zinc-blende Si$_{0.5}$Ge$_{0.5}$ [#216], P diffusing interstitially, an ordered alloy, path: the lowest for long-range travel, charge -1 by r2SCAN meta-GGA (remark: a rival form or path lies close; not checked against measurements) -> activation energy for migration under hydrostatic strain, volume change -1.5% 0.665 eV, activation energy for migration under hydrostatic strain, volume change +1.5% 0.653 eV, activation energy for migration in the most favorable orientation, (001) biaxial strain of +2% 0.502 eV, E$_m$ under [110] uniaxial stress at -1% strain (most favourable orientation) 0.609 eV, E$_m$ under [110] uniaxial stress at +1% strain (most favourable orientation) 0.654 eV
α-Al2O3 [R-3c], Be migration by the vacancy mechanism, path: the lowest for long-range travel within one plane, on Al's site, paired with a vacancy of Al, charge -4 by r2SCAN meta-GGA (remark: the pair may not be bound; a rival form or path lies close; not checked against measurements) -> activation energy for migration under hydrostatic strain, volume change -1.5% 2.235 eV, activation energy for migration under hydrostatic strain, volume change +1.5% 1.971 eV, migration energy at -2% biaxial strain in the (001) plane 2.187 eV, migration energy at +2% biaxial strain in the (001) plane 1.924 eV, E$_m$ under [100] uniaxial stress at -1% strain (most favourable orientation) 2.093 eV, E$_m$ under [100] uniaxial stress at +1% strain (most favourable orientation) 2.071 eV
Pt, N diffusing interstitially, path: the lowest for long-range travel by GGA-PBEsol (remark: this method missed its lab check) -> activation energy for migration under hydrostatic strain, volume change -1.5% 1.823 eV, activation energy for migration under hydrostatic strain, volume change +1.5% 1.743 eV, activation energy for migration in the most favorable orientation, (111) biaxial strain of -2% 1.607 eV, activation energy for migration in the most favorable orientation, (111) biaxial strain of +2% 1.514 eV, E$_m$ under [100] uniaxial stress at -1% strain (most favourable orientation) 1.703 eV, E$_m$ under [100] uniaxial stress at +1% strain (most favourable orientation) 1.733 eV
beta-Ga2O3 [C2/m], Ar migration by the interstitial mechanism, path: the lowest for long-range travel along one line, charge 0 by r2SCAN meta-GGA (remark: not checked against measurements) -> activation energy for migration under hydrostatic strain, volume change -1.5% 0.322 eV, activation energy for migration under hydrostatic strain, volume change +1.5% 0.312 eV, migration energy at -2% biaxial strain in the (001) plane 0.336 eV, migration energy at +2% biaxial strain in the (001) plane 0.296 eV, diffusion barrier under uniaxial [100] loading, strain -1% 0.307 eV, diffusion barrier under uniaxial [100] loading, strain +1% 0.322 eV
GaAs, Ti diffusing interstitially, path: the lowest for long-range travel, charge +2 by r2SCAN meta-GGA (remark: this method missed its lab check) -> activation energy for migration under hydrostatic strain, volume change -1.5% 1.396 eV, activation energy for migration under hydrostatic strain, volume change +1.5% 1.253 eV, activation energy for migration in the most favorable orientation, (001) biaxial strain of -2% 1.426 eV, activation energy for migration in the most favorable orientation, (001) biaxial strain of +2% 1.187 eV, E$_m$ under [110] uniaxial stress at -1% strain (most favourable orientation) 1.339 eV, E$_m$ under [110] uniaxial stress at +1% strain (most favourable orientation) 1.283 eV
Si$_2$N$_2$O [#36], Ga diffusing interstitially, path: the lowest for long-range travel along one line, charge +1 by r2SCAN meta-GGA (remark: not checked against measurements) -> activation energy for migration under hydrostatic strain, volume change -1.5% 0.599 eV, activation energy for migration under hydrostatic strain, volume change +1.5% 0.555 eV, migration energy at -2% biaxial strain in the (001) plane 0.662 eV, migration energy at +2% biaxial strain in the (001) plane 0.520 eV, diffusion barrier under uniaxial [100] loading, strain -1% 0.561 eV, diffusion barrier under uniaxial [100] loading, strain +1% 0.594 eV
bcc Ta, O diffusing interstitially, path: the lowest for long-range travel by GGA-PBEsol (remark: this method missed its lab check) -> activation energy for migration under hydrostatic strain, volume change -1.5% 1.082 eV, activation energy for migration under hydrostatic strain, volume change +1.5% 0.972 eV, activation energy for migration in the most favorable orientation, (110) biaxial strain of -2% 1.114 eV, activation energy for migration in the most favorable orientation, (110) biaxial strain of +2% 1.021 eV, E$_m$ under [100] uniaxial stress at -1% strain (most favourable orientation) 1.048 eV, E$_m$ under [100] uniaxial stress at +1% strain (most favourable orientation) 1.084 eV
InP, Al diffusing interstitially, path: the lowest for long-range travel, charge +3 by r2SCAN meta-GGA (remark: this method missed its lab check) -> activation energy for migration under hydrostatic strain, volume change -1.5% 1.598 eV, activation energy for migration under hydrostatic strain, volume change +1.5% 1.679 eV, E$_m$ under [110] uniaxial stress at -1% strain (most favourable orientation) 1.602 eV, E$_m$ under [110] uniaxial stress at +1% strain (most favourable orientation) 1.621 eV
bixbyite In$_2$O$_3$, diffusion of the Fe$_{\mathrm{In}}$-V$_{\mathrm{In}}$ complex, path: the lowest for long-range travel, charge -3 by r2SCAN meta-GGA (remark: a rival form or path lies close; the supercell may bias an open shell's anisotropy; not checked against measurements) -> activation energy for migration under hydrostatic strain, volume change -1.5% 1.903 eV, activation energy for migration under hydrostatic strain, volume change +1.5% 1.917 eV, activation energy for migration in the most favorable orientation, (001) biaxial strain of -2% 1.736 eV, activation energy for migration in the most favorable orientation, (001) biaxial strain of +2% 1.750 eV, E$_m$ under [110] uniaxial stress at -1% strain (most favourable orientation) 1.851 eV, E$_m$ under [110] uniaxial stress at +1% strain (most favourable orientation) 1.904 eV
AlAs, H diffusing interstitially, path: the lowest for long-range travel, charge -1 by r2SCAN meta-GGA (remark: not checked against measurements) -> activation energy for migration under hydrostatic strain, volume change -1.5% 1.326 eV, activation energy for migration under hydrostatic strain, volume change +1.5% 1.293 eV, activation energy for migration in the most favorable orientation, (001) biaxial strain of -2% 1.241 eV, activation energy for migration in the most favorable orientation, (001) biaxial strain of +2% 1.082 eV, E$_m$ under [110] uniaxial stress at -1% strain (most favourable orientation) 1.317 eV, E$_m$ under [110] uniaxial stress at +1% strain (most favourable orientation) 1.190 eV
alpha-Ti [#194], diffusion of the Mg$_{\mathrm{Ti}}$-V$_{\mathrm{Ti}}$ complex, path: the lowest for long-range travel within one plane by GGA-PBEsol (remark: a rival form or path lies close; this method missed its lab check) -> activation energy for migration under hydrostatic strain, volume change -1.5% 0.540 eV, activation energy for migration under hydrostatic strain, volume change +1.5% 0.582 eV, migration energy at -2% biaxial strain in the (001) plane 0.487 eV, migration energy at +2% biaxial strain in the (001) plane 0.591 eV, E$_m$ under [100] uniaxial stress at -1% strain (most favourable orientation) 0.485 eV
rhombohedral LaAlO$_3$, H diffusing interstitially, path: the lowest for long-range travel, charge +1 by r2SCAN meta-GGA (remark: rough, as the host's stress is far from linear; a rival form or path lies close; an unconfirmed saddle; not checked against measurements) -> activation energy for migration under hydrostatic strain, volume change -1.5% 0.233 eV, activation energy for migration under hydrostatic strain, volume change +1.5% 0.206 eV, migration energy at +2% biaxial strain in the (001) plane 0.201 eV
monoclinic ZrO$_2$, Ti diffusing interstitially, path: the lowest for long-range travel along one line, charge +2 by r2SCAN meta-GGA (remark: a change of spin could lower the barrier; a rival form or path lies close; not checked against measurements) -> activation energy for migration under hydrostatic strain, volume change -1.5% 2.845 eV, activation energy for migration under hydrostatic strain, volume change +1.5% 2.415 eV, migration energy at -2% biaxial strain in the (001) plane 2.531 eV, migration energy at +2% biaxial strain in the (001) plane 2.503 eV, diffusion barrier under uniaxial [100] loading, strain -1% 2.745 eV, diffusion barrier under uniaxial [100] loading, strain +1% 2.521 eV
TiN, diffusion of the O$_{\mathrm{N}}$-V$_{\mathrm{N}}$ complex, path: the lowest for long-range travel by GGA-PBEsol (remark: a rival form or path lies close; not checked against measurements) -> activation energy for migration under hydrostatic strain, volume change -1.5% 3.423 eV, activation energy for migration under hydrostatic strain, volume change +1.5% 3.089 eV, activation energy for migration in the most favorable orientation, (001) biaxial strain of +2% 2.731 eV, E$_m$ under [100] uniaxial stress at -1% strain (most favourable orientation) 3.250 eV, E$_m$ under [100] uniaxial stress at +1% strain (most favourable orientation) 3.135 eV
ZnO, diffusion of the Mg$_{\mathrm{Zn}}$-V$_{\mathrm{Zn}}$ complex, path: the lowest for long-range travel within one plane, charge -2 by r2SCAN meta-GGA (remark: a rival form or path lies close; not checked against measurements) -> activation energy for migration under hydrostatic strain, volume change -1.5% 0.994 eV, activation energy for migration under hydrostatic strain, volume change +1.5% 1.019 eV, migration energy at -2% biaxial strain in the (001) plane 1.011 eV, migration energy at +2% biaxial strain in the (001) plane 0.976 eV, E$_m$ under [100] uniaxial stress at -1% strain (most favourable orientation) 1.008 eV, E$_m$ under [100] uniaxial stress at +1% strain (most favourable orientation) 0.998 eV
β-Si3N4 [P63/m], S migration by the vacancy mechanism, path: the lowest for long-range travel, on N's site, paired with a vacancy of N, charge +2 by r2SCAN meta-GGA (remark: a rival form or path lies close; not checked against measurements) -> activation energy for migration under hydrostatic strain, volume change -1.5% 5.317 eV, activation energy for migration under hydrostatic strain, volume change +1.5% 5.200 eV, migration energy at +2% biaxial strain in the (001) plane 4.805 eV, E$_m$ under [100] uniaxial stress at -1% strain (most favourable orientation) 5.167 eV, E$_m$ under [100] uniaxial stress at +1% strain (most favourable orientation) 5.083 eV
diamond (C), Al diffusing interstitially, path: the lowest for long-range travel, charge +3 by r2SCAN meta-GGA (remark: this method missed its lab check) -> activation energy for migration under hydrostatic strain, volume change -1.5% 1.951 eV, activation energy for migration under hydrostatic strain, volume change +1.5% 1.818 eV, activation energy for migration in the most favorable orientation, (001) biaxial strain of -2% 2.038 eV, activation energy for migration in the most favorable orientation, (001) biaxial strain of +2% 1.722 eV, E$_m$ under [110] uniaxial stress at -1% strain (most favourable orientation) 1.797 eV, E$_m$ under [110] uniaxial stress at +1% strain (most favourable orientation) 1.724 eV
A-type La$_2$O$_3$, Ag diffusing interstitially, path: the lowest for long-range travel within one plane, charge +1 by r2SCAN meta-GGA (remark: not checked against measurements) -> activation energy for migration under hydrostatic strain, volume change -1.5% 1.039 eV, activation energy for migration under hydrostatic strain, volume change +1.5% 0.678 eV, migration energy at -2% biaxial strain in the (001) plane 0.652 eV, migration energy at +2% biaxial strain in the (001) plane 0.964 eV, E$_m$ under [100] uniaxial stress at -1% strain (most favourable orientation) 0.760 eV, E$_m$ under [100] uniaxial stress at +1% strain (most favourable orientation) 0.817 eV
InGaZnO$_4$ [#10], N diffusing interstitially, with its cations ordered, path: the lowest for long-range travel along one line, charge +3 by r2SCAN meta-GGA (remark: a rival form or path lies close; not checked against measurements) -> activation energy for migration under hydrostatic strain, volume change -1.5% 0.923 eV, activation energy for migration under hydrostatic strain, volume change +1.5% 1.028 eV, migration energy at -2% biaxial strain in the (001) plane 0.799 eV, migration energy at +2% biaxial strain in the (001) plane 1.126 eV, diffusion barrier under uniaxial [100] loading, strain -1% 0.911 eV, diffusion barrier under uniaxial [100] loading, strain +1% 1.034 eV
cubic Y$_2$O$_3$, diffusion of the Si$_{\mathrm{Y}}$-V$_{\mathrm{Y}}$ complex, path: the lowest for long-range travel, charge -2 by r2SCAN meta-GGA (remark: a rival form or path lies close; not checked against measurements) -> activation energy for migration under hydrostatic strain, volume change -1.5% 2.689 eV, activation energy for migration under hydrostatic strain, volume change +1.5% 2.885 eV, activation energy for migration in the most favorable orientation, (001) biaxial strain of -2% 2.557 eV, E$_m$ under [110] uniaxial stress at -1% strain (most favourable orientation) 2.742 eV, E$_m$ under [110] uniaxial stress at +1% strain (most favourable orientation) 2.893 eV
MgO [Fm-3m], C migration by the interstitial mechanism, path: the lowest for long-range travel, charge 0 by r2SCAN meta-GGA (remark: the supercell may bias an open shell's anisotropy; not checked against measurements) -> activation energy for migration under hydrostatic strain, volume change -1.5% 2.917 eV, activation energy for migration under hydrostatic strain, volume change +1.5% 2.890 eV, activation energy for migration in the most favorable orientation, (001) biaxial strain of -2% 2.723 eV, activation energy for migration in the most favorable orientation, (001) biaxial strain of +2% 2.600 eV, E$_m$ under [110] uniaxial stress at -1% strain (most favourable orientation) 2.900 eV, E$_m$ under [110] uniaxial stress at +1% strain (most favourable orientation) 2.811 eV
hcp Co [#194], B diffusing interstitially, path: the lowest for long-range travel within one plane by RPBE (remark: this method missed its lab check) -> activation energy for migration under hydrostatic strain, volume change -1.5% 0.949 eV, activation energy for migration under hydrostatic strain, volume change +1.5% 0.893 eV, migration energy at -2% biaxial strain in the (001) plane 0.814 eV, migration energy at +2% biaxial strain in the (001) plane 0.978 eV, E$_m$ under [100] uniaxial stress at -1% strain (most favourable orientation) 0.900 eV, E$_m$ under [100] uniaxial stress at +1% strain (most favourable orientation) 0.918 eV
HfO2 [Pca21], S migration by the interstitial mechanism, path: the lowest for long-range travel along one line, charge +2 by r2SCAN meta-GGA (remark: a rival form or path lies close; not checked against measurements) -> activation energy for migration under hydrostatic strain, volume change -1.5% 1.092 eV, activation energy for migration under hydrostatic strain, volume change +1.5% 0.918 eV, migration energy at -2% biaxial strain in the (001) plane 1.300 eV, migration energy at +2% biaxial strain in the (001) plane 0.645 eV, diffusion barrier under uniaxial [100] loading, strain -1% 1.123 eV, diffusion barrier under uniaxial [100] loading, strain +1% 0.878 eV
GaP, N diffusing interstitially, path: the lowest for long-range travel, charge 0 by r2SCAN meta-GGA (remark: not checked against measurements) -> activation energy for migration under hydrostatic strain, volume change -1.5% 1.413 eV, activation energy for migration under hydrostatic strain, volume change +1.5% 1.426 eV, activation energy for migration in the most favorable orientation, (001) biaxial strain of -2% 1.468 eV, activation energy for migration in the most favorable orientation, (001) biaxial strain of +2% 1.455 eV, E$_m$ under [110] uniaxial stress at -1% strain (most favourable orientation) 1.459 eV, E$_m$ under [110] uniaxial stress at +1% strain (most favourable orientation) 1.429 eV